First-principles data

| Formula | Space group | Method | Computed band gap [eV] |
|---|---|---|---|
| CdGe₂SiS₅ | Cm, No. 8 | HSE06@PBE | 0.68 |